DFT results

crystal; system; method; remark; result
Mo native oxide, modeled as a-MoO₃ with 4.1 OH/nm²; "reaction O-H* + Ru(EtCp)2 → O-Ru(EtCp)* + EtCpH (Ru(EtCp)2 = bis(ethylcyclopentadienyl)ruthenium) at a full inhibitor layer of pyridine (bound by pyridine → C5H4N* + H*; 2.0 per nm²), less one molecule per cell,, 1.46 nm² cell, gas at 10 Pa"; transition-state theory on optB88-vdW//r2SCAN+rVV10; "not checked against measurements; a structure isn't fully relaxed; from a constrained structure, not a true saddle; one patch of a glass that a learned potential made; with estimated vibrations"; "log10 of the net rate per site in s⁻¹, ignoring competing reactions (150 °C) -5.7; log10 of the net rate per site in s⁻¹, ignoring competing reactions (250 °C) -3.7; log10 of the net rate per site in s⁻¹, ignoring competing reactions (350 °C) -2.4"
amorphous HfO2 with 6.7 OH per nm²; "reaction O-[C3H9Si]* + InCp → O-In* + [C3H9Si]C5H5 (InCp = (cyclopentadienyl)indium) at a full inhibitor layer of (dimethylamino)trimethylsilane (bound by SiMe3(NMe2) + H* → SiC3H9* + C2H7N; 2.5 per nm²), less one molecule per cell,, 1.19 nm² cell, gas at 10 Pa"; transition-state theory on HSE06-D3(BJ)//r2SCAN+rVV10; "not checked against measurements; one patch of a glass that a learned potential made; with estimated vibrations"; "log10 of the net rate per site in s⁻¹, ignoring competing reactions (150 °C) -22.1; log10 of the net rate per site in s⁻¹, ignoring competing reactions (250 °C) -17.8; log10 of the net rate per site in s⁻¹, ignoring competing reactions (350 °C) -14.9"
bare W(110) slab; "reaction HfCl4 → HfCl3* + Cl* at a full inhibitor layer of octylphosphonic acid (bound by OctPO3H2 → PC8H18O3* + ½ H2; 5.4 per nm²), 1.48 nm² cell, gas at 10 Pa"; transition-state theory on r2SCAN+rVV10; "not checked against measurements; a higher saddle may lie on the way; from a constrained structure, not a true saddle; includes a rearrangement of the surface; other bonds change too; the inhibitors move aside, over an unknown barrier; with estimated vibrations"; "log10 of the net rate per site in s⁻¹, ignoring competing reactions (150 °C) -22.7; log10 of the net rate per site in s⁻¹, ignoring competing reactions (250 °C) -18.7; log10 of the net rate per site in s⁻¹, ignoring competing reactions (350 °C) -15.9"
amorphous Al₂O₃ with 7.2 OH/nm²; "reaction [C2H3O2]* + MoO2(acac)2 → acac* + [C2H3O2]MoO2(acac)* (MoO2(acac)2 = bis(acetylacetonato)dioxomolybdenum) at a full inhibitor layer of acetic acid (bound by AcOH + OH* → C2H3O2* + H2O; 5.4 per nm²), 1.11 nm² cell, gas at 10 Pa"; transition-state theory on rev-vdW-DF2//r2SCAN+rVV10; "not checked against measurements; a higher saddle may lie on the way; crowded by its periodic images; from a constrained structure, not a true saddle; one patch of a glass that a learned potential made; the product can fall back, so it assumes a further step that takes 1 s; the reference layer relaxed to a lower form; the slab has a lower form; with estimated vibrations"; "log10 of the net rate per site in s⁻¹, ignoring competing reactions (150 °C) -30.9; log10 of the net rate per site in s⁻¹, ignoring competing reactions (250 °C) -25.8; log10 of the net rate per site in s⁻¹, ignoring competing reactions (350 °C) -23.0"
amorphous WO₃ surface bearing 4.1 OH groups per square nanometer, a model of the native oxide on W metal; "reaction [C4H9O3P]H* + MoO2Cl2 → [C4H9O3P]MoO2Cl* + HCl at a full inhibitor layer of butylphosphonic acid (bound by BuPO3H2 + OH* → PC4H10O3* + H2O; 1.4 per nm²), less one molecule per cell,, 1.46 nm² cell, gas at 10 Pa"; transition-state theory on r2SCAN+rVV10; "not checked against measurements; a chelated product may be lower; a lower path may exist; from a constrained structure, not a true saddle; one patch of a glass that a learned potential made; the products lie above the transition state; the separated products may be too high; with estimated vibrations"; "log10 of the net rate per site in s⁻¹, ignoring competing reactions (250 °C) -0.4; log10 of the net rate per site in s⁻¹, ignoring competing reactions (400 °C) 0.3; log10 of the net rate per site in s⁻¹, ignoring competing reactions (550 °C) 0.6"
amorphous Ta2O5 with 4.7 OH per nm²; "reaction O-H* + MoCl5 → O-MoCl4* + HCl at a full inhibitor layer of ethanol (bound by EtOH + OH* → C2H5O* + H2O; 4.7 per nm²), less one molecule per cell,, 1.27 nm² cell, gas at 10 Pa"; transition-state theory on r2SCAN+rVV10; "not checked against measurements; a surface atom is drawn up, over an unknown barrier; from a constrained structure, not a true saddle; one patch of a glass that a learned potential made; the inhibitors move aside, over an unknown barrier; the slab has a lower form; the top may be a constrained point on the way into the layer; with estimated vibrations"; "log10 of the net rate per site in s⁻¹, ignoring competing reactions (250 °C) 1.4; log10 of the net rate per site in s⁻¹, ignoring competing reactions (400 °C) 1.2; log10 of the net rate per site in s⁻¹, ignoring competing reactions (550 °C) 1.2"
α-cristobalite SiO₂(101) slab terminated with chlorine at 4.9 atoms/nm²; reaction Cl* + HfCp(NMe2)3 → NMe2* + Hf(C5H5)Cl(NMe2)2 (HfCp(NMe2)3 = (cyclopentadienyl)tris(dimethylamido)hafnium), 1.63 nm² cell, gas at 10 Pa; transition-state theory on r2SCAN+rVV10; "this method missed its lab check on sticking probabilities; a lower path may exist"; "log10 of the net rate per site in s⁻¹, ignoring competing reactions (150 °C) -8.2; log10 of the net rate per site in s⁻¹, ignoring competing reactions (250 °C) -7.4; log10 of the net rate per site in s⁻¹, ignoring competing reactions (350 °C) -6.8; log10 of the net rate per site in s⁻¹, ignoring competing reactions (450 °C) -6.4"
bare Cu(110) slab; "reaction Ru(EtCp)2 → C14H17Ru* + H* (by C-H scission; Ru(EtCp)2 = bis(ethylcyclopentadienyl)ruthenium) at a full inhibitor layer of (dimethylamino)trimethylsilane (bound by SiMe3(NMe2) → SiC5H14N* + ½ H2; 1.9 per nm²), less one molecule per cell,, 1.08 nm² cell, gas at 10 Pa"; transition-state theory on r2SCAN+rVV10; "not checked against measurements; assumes that the H is carried off; with estimated vibrations"; "log10 of the net rate per site in s⁻¹, ignoring competing reactions (150 °C) -0.7; log10 of the net rate per site in s⁻¹, ignoring competing reactions (250 °C) 1.8; log10 of the net rate per site in s⁻¹, ignoring competing reactions (350 °C) 2.2"
ruthenium (0001) surface with an ordered (2×2) oxygen adlayer in hcp hollows at 1/4 monolayer coverage; "reaction MoO2Cl2 → MoO2Cl* + Cl* at a full inhibitor layer of aniline (bound by aniline → C6H6N* + ½ H2; 4.0 per nm²), less one molecule per cell,, 1.76 nm² cell, gas at 10 Pa"; transition-state theory on optB88-vdW//r2SCAN+rVV10; "not checked against measurements; an upper limit; with estimated vibrations"; "log10 of the net rate per site in s⁻¹, ignoring competing reactions (250 °C) 4.2; log10 of the net rate per site in s⁻¹, ignoring competing reactions (400 °C) 3.9; log10 of the net rate per site in s⁻¹, ignoring competing reactions (550 °C) 1.1"
Ge(100)-(2×1), with one H on each dimer atom; reaction PH2(tBu) → PH(tBu)* + H* (PH2(tBu) = (tert-butyl)phosphine), 1.28 nm² cell, gas at 10 Pa; transition-state theory on rev-vdW-DF2//r2SCAN+rVV10; "this method missed its lab check on sticking probabilities; the product can fall back, so it assumes a further step that takes 1 s"; "log10 of the net rate per site in s⁻¹, ignoring competing reactions (150 °C) -10.3; log10 of the net rate per site in s⁻¹, ignoring competing reactions (250 °C) -10.9; log10 of the net rate per site in s⁻¹, ignoring competing reactions (350 °C) -11.2; log10 of the net rate per site in s⁻¹, ignoring competing reactions (450 °C) -11.5"
bare Pt(111) slab; "reaction C6H9* + H2O → hexyne + OH* at a full inhibitor layer of 3-hexyne (bound by hexyne → C6H9* + ½ H2; 3.0 per nm²), 1.67 nm² cell, gas at 10 Pa"; transition-state theory on rev-vdW-DF2//r2SCAN+rVV10; "r2SCAN+rVV10 missed its lab check on layers' densities and losses; the loss may only thin the layer"; "log10 of the net rate per site in s⁻¹, ignoring competing reactions (150 °C) -17.6; log10 of the net rate per site in s⁻¹, ignoring competing reactions (250 °C) -13.3; log10 of the net rate per site in s⁻¹, ignoring competing reactions (350 °C) -11.0; log10 of the net rate per site in s⁻¹, ignoring competing reactions (450 °C) -9.3"
β-Si₃N₄(0001) slab with coverages of 6.0 nm⁻² for Si-H and 6.0 nm⁻² for NH; reaction Si-H* + Ru(EtCp)2 → Si-Ru(EtCp)* + EtCpH (Ru(EtCp)2 = bis(ethylcyclopentadienyl)ruthenium), 1.50 nm² cell, gas at 10 Pa; transition-state theory on ωB97M-V//r2SCAN+rVV10; r2SCAN+rVV10 missed its lab check on sticking probabilities; "log10 of the net rate per site in s⁻¹, ignoring competing reactions (150 °C) -28.6; log10 of the net rate per site in s⁻¹, ignoring competing reactions (250 °C) -23.3; log10 of the net rate per site in s⁻¹, ignoring competing reactions (350 °C) -19.7; log10 of the net rate per site in s⁻¹, ignoring competing reactions (450 °C) -17.1"